Within transition-state theory on rev-vdW-DF2//r2SCAN+rVV10, the reaction AlMe2(OiPr) → AlMe(OiPr)* + Me* (AlMe2(OiPr) = isopropoxodimethylaluminium) at a full inhibitor layer of acetic acid (bound by AcOH → C2H3O2* + ½ H2; 7.6 per nm²), less one molecule per cell, on Ru (0001), bare (A = 1.57 nm², P = 10 Pa) (remark: not checked against measurements; from a constrained structure, not a true saddle; the product can fall back, so it assumes a further step that takes 1 s; with estimated vibrations) is found to have a log10 of the site-normalized net reaction rate in s⁻¹ at 150 °C, with competing channels neglected of -4.2, a log10 of the site-normalized net reaction rate in s⁻¹ at 250 °C, with competing channels neglected of -3.9 and a log10 of the site-normalized net reaction rate in s⁻¹ at 350 °C, with competing channels neglected of -3.9.
Within r²SCAN, a substitutional silicon impurity at the titanium site (Si(Ti)) in tausonite (strontium titanate) is found to have a distance between Si and its nearest neighbor O in the +2 charge state of 1.68 Å, a displacement of Si from the lattice site in charge state +2 of 0.27 Å, a distance between Si and its nearest neighbor O in the +1 charge state of 1.77 Å and a displacement of Si from the lattice site in charge state +1 of 0.08 Å.
Within rev-vdW-DF2, NH2 overlayer on RhAl(110) with both Al and Rh exposed (1.01 nm² surface supercell) (remark: not checked against measurements; the surface itself rearranges) is found to have a mean formation energy per adsorbate at 11.9 per nm², against NH3(g) and H2(g) of -0.01 eV and a mean formation energy per adsorbate at 13.8 per nm², against NH3(g) and H2(g) of 0.09 eV.
rutile TiO2 with 1 Al for Ti and 1 F for O in 8 formula units (lowest arrangement found, (110) film clamped to the lattice of SnO2, space group P1, the ideal rutile cell's axes a ≤ b, single domain at 0 K and fixed strain) was studied in r2SCAN+rVV10 with PBEsol's Born charges and ε∞ (remark: this method missed its lab check; the cell is polar, so this may be a frozen ferroelectric's response; undoped rutile TiO2 comes out much too soft), where its Tr(ε_static)/3 equals 53.7, its static dielectric constant perpendicular to the film equals 40.3, its ε_s along a equals 65.7, its ε_b(0) equals 55.8 and its static permittivity parallel to the c axis equals 39.6.
Within rev-vdW-DF2, Co3B (tricobalt boride) (space group Pnma, #62) (remark: not checked against measurements) is found to have a free energy of formation at 200 °C from harmonic phonons of -0.193 eV atom⁻¹, a free energy of formation at 300 °C from harmonic phonons of -0.195 eV atom⁻¹ and a free energy of formation at 400 °C from harmonic phonons of -0.196 eV atom⁻¹.
Within r2SCAN + Landauer transport, H at the asymmetric 60° grain boundary (-9 3 4)/(-5 -1 20) in C11b MoSi2 (lowest-energy structure located, 3.32 solutes per nm²) (remark: this method missed its lab check on pure metals' clean boundaries; the solute changed the boundary's structure; sensitive to the cell, as the crystal has few channels) is found to have a solute-induced increase in specific grain boundary resistance of 11.2 fΩ m², an areal resistance of 32.2 fΩ m², a R̄ (incident from (-9 3 4) grain) of 78.7 %, a R̄ (incident from (-5 -1 20) grain) of 81.9 % and an areal Landauer conductance of 0.02495 ×10¹⁵ S/m².
Within r2SCAN + T-matrix, a substitutional fluorine impurity at the nitrogen site (F(N)) in c-boron nitride (net charge +2 e) (remark: not checked against measurements; the defect's scattering is probably a little low; a weak resonance can come from the cell's size) is found to have a resonant frequency of phonon–defect scattering of 6.6 THz.
Within transition-state theory with Eckart tunneling on ωB97M-V//ωB97X-D3(BJ), the gas-phase oxidative addition IrCl(CO)3 + H2 → IrH2Cl(CO)3 (remark: this method missed its lab check on rates; may be far slower at low pressure) is found to have a log₁₀[k_∞(100 °C)/(cm³ molec⁻¹ s⁻¹)] of -18.4, a log₁₀[k_∞(200 °C)/(cm³ molec⁻¹ s⁻¹)] of -17.0, a log₁₀[k_∞(300 °C)/(cm³ molec⁻¹ s⁻¹)] of -16.1 and a log₁₀[k_∞(400 °C)/(cm³ molec⁻¹ s⁻¹)] of -15.4.
A C atom (bonded to 3 H and N; one of 2 alike) of intact adsorbed HNMe2 on bare alpha-Al2O3 (0001) (adsorbed at a surface density of 0.73 × 10¹⁴ per cm²) was studied in r2SCAN ΔSCF on r2SCAN+rVV10 geometries, where its C 1s binding energy (referenced to the vacuum level of the adsorbate-free surface, calibrated to one measured line) equals 291.72 eV.
a (-201)-oriented freestanding β-Ga2O3 (C2/m) film 6 cation layers thick (indices based on a 12.2 × 3.0 × 5.8 Å unit cell, 2×1 supercell, coverage of 2 H2O per 45 Å² on each side) was studied in r2SCAN on r2SCAN+rVV10 geometries (remark: not checked against measurements; sensitive to the arrangement of H), where its absolute vacuum-level difference between the two surfaces equals 0.01 eV.
Within a collision-limit estimate on CCSD(T)//PBE0-D3(BJ), the gas-phase reaction GeCl3(NHEt) → GeCl3 + NHEt (remark: not checked against measurements) is found to have a maximum possible log10 k∞ at 200 °C, k∞ in s⁻¹ of -18.0, a maximum possible log10 k∞ at 300 °C, k∞ in s⁻¹ of -11.4 and a maximum possible log10 k∞ at 400 °C, k∞ in s⁻¹ of -6.8.
the aqueous Ga(OH)2(H2O)-AsH2 + OH⁻ reaction (Ga–As cleavage, GaAs cluster model) (hydrolytic pathway, 1 M etchant, 3 added explicit waters) was studied in ωB97M-V/SMD//B3LYP-D4 (remark: this method missed its lab check; the metal has fewer neighbors than in many solids, so may react far more easily than its film; the metal may hold too few waters; ωB97M-V's barriers on metals are below measured ones), where its Δ‡G at 25 °C (greatest increase from the reactants or any preceding local minimum) equals 82.7 kJ/mol and its decadic logarithm of the Eyring–Polanyi rate per bond in s⁻¹ at 25 °C with etchant at 1 mol dm⁻³ equals -1.7.
Within HSE06 on r2SCAN geometries, an O atom (neighbours Zn at 1.86 Å (which has 3 O), Ga at 1.87 Å (4 O), Ga at 1.91 Å (4 O); 2.46 Å from the defect) at an O vacancy (charge 0; the missing O was bonded to 2 Ga and 2 Zn; nearest metals Ga at 1.4 Å, Zn at 1.6 Å, Zn at 2.3 Å, Ga at 2.4 Å and Zn at 3.5 Å) in amorphous form of InGaZnO4 (remark: such values missed their lab check; a learned potential made the glass) is found to have a ¹⁷O quadrupole coupling C_Q (eQV_zz/h) of 5.15 MHz and an asymmetry parameter of the nuclear quadrupole interaction of 0.11.
Within r2SCAN-D4//ωB97X-D3(BJ), TiI4 + SiHCl3 → Ti(SiCl3)I3 + HI (silylation, gas phase) (remark: not checked against measurements) is found to have a molar reaction enthalpy Δ_rH at T = 298 K of 160.3 kJ/mol.
A C atom (bonded to H, 2 C and Zr; one of 5 alike) of intact adsorbed ZrCp(NMe2)3 on (110) surface of molybdenum with a 2×1 superstructure of oxygen in threefold hollows at half-monolayer coverage (adsorbed at a surface density of 0.89 × 10¹⁴ per cm²) was studied in r2SCAN on r2SCAN+rVV10 geometries (remark: at best metastable, as a reacted form is lower; a charge-transfer final state, so the main line may lie higher), where its net Bader charge of the core-ionized carbon atom, core-hole charge included equals -1.30 e and its ΔN_Bader of the adsorbate (core-hole state minus ground state, overestimates charge transfer) equals 0.72.
the abstraction GeCl2(g) + CH3(g) → GeCl(g) + CH3Cl(g) was studied in r2SCAN-D4//ωB97X-D3(BJ), where its molar reaction enthalpy Δ_rH at T = 298 K equals 73.8 kJ/mol.
Within LAK on r2SCAN geometries, an In atom (neighbours O at 2.14, 2.27, 2.28, 2.33 and 2.33 Å; H at 1.79 and 2.40 Å; nearest metal Ga at 3.05 Å; 1.79 Å from the defect) at an O vacancy holding two H (charge 0; as two H on metals; the missing O was bonded to 1 In, 2 Ga and 1 Zn; nearest metals Zn at 1.9 Å, Ga at 2.0 Å, In at 2.2 Å, Ga at 3.0 Å and Ga at 3.2 Å) in amorphous In-Ga-Zn-O (In:Ga:Zn = 1:2:1) (remark: such values missed their lab check, which had only other elements; a learned potential made the glass; includes a lasting rearrangement of the glass) is found to have an indium-115 quadrupolar coupling C_Q of -364 MHz and an asymmetry parameter of the nuclear quadrupole interaction of 0.61.
the gas-phase dissociative ionization e⁻ + SiMeF3 → SiMeF2 + F⁺ + 2 e⁻ was studied in B2GP-PLYP-D3(BJ)//ωB97X-D3(BJ) (remark: not checked against measurements), where its thermochemical threshold E_th(0 K) equals 24.36 eV.
Within rev-vdW-DF2, the band of the Mo-O stretch of O bonded to Mo and Si (mixed with the Si-O stretch of O bonded to Mo and Si; one mode per cell) at the reacting site after the step O-MoCl4* + H2O + H2O → O-MoCl3(OH)* + HCl + H2O (earlier: MoCl5 binds at O-H and loses Cl as HCl) on (101) surface of α-cristobalite SiO2 with 4.9 Q³ silanols/nm² (1.6 nm² supercell) (remark: the product may have lower forms) is found to have an average length of the stretching bonds of 1.811 Å.
the gas-phase dissociation ZnEt2(OH2)⁺ → ZnEt2 + H2O⁺ was studied in ωB97M-V//ωB97X-D3(BJ) (remark: not checked against measurements), where its dissociation energy at 0 K equals 5.14 eV.
Within r²SCAN, an O atom (bonded to 2 In and 1 Ga; 3.77 Å from the defect) at an O vacancy (charge +2; the missing O was bonded to 2 In and 1 Ga; nearest metals In at 2.1 Å, In at 2.4 Å, Ga at 2.6 Å, Ga at 3.6 Å and In at 3.7 Å) in amorphous In-Ga oxide (In:Ga = 1:1) (remark: such values missed their lab check; a learned potential made the glass; includes a lasting rearrangement of the glass) is found to have a ¹⁷O quadrupole coupling C_Q (eQV_zz/h) of 5.65 MHz and an asymmetry parameter of the nuclear quadrupole interaction of 0.55.
Within r²SCAN, a freestanding [100]-oriented nanowire, 0.8 nm in diameter, of TaAs (tantalum arsenide) (space group I41md, #109) (10-atom Ta5As5 repeat unit) is found to have a bond deficit of the ideal cut normalised to the bulk bond count (r_cut = 3.13 Å) of 27 % and a share of atoms with fewer nearest neighbours than in the bulk (ideal cut) of 80 %.
Within RPBE on r2SCAN geometries, titanium impurity atoms dissolved in NiSi (nickel monosilicide) (space group Pnma, #62) (chemical potentials bounded by the elemental phases or spontaneous vacancy formation, competing compounds not considered) (remark: not checked against measurements) is found to have a Q_int (equilibrium, Ni-rich, from the most stable site) of 4.15 eV and a Q_int (equilibrium, Si-rich, from the most stable site) of 3.52 eV.
A Ga atom (bonded to 4 O; 3.42 Å from the defect) at an O vacancy holding two H (charge 0; as two H on metals; the missing O was bonded to 2 Ga and 1 Zn; nearest metals Ga at 1.8 Å, Zn at 2.0 Å, Zn at 2.5 Å, Zn at 2.6 Å and Zn at 3.5 Å) in amorphous GaZnO_x (Ga/Zn = 1/2) was studied in r²SCAN (remark: such values missed their lab check; a learned potential made the glass; includes a lasting rearrangement of the glass), where its ⁷¹Ga NMR quadrupolar coupling parameter C_Q equals 11.9 MHz and its asymmetry parameter of the nuclear quadrupole interaction equals 0.59.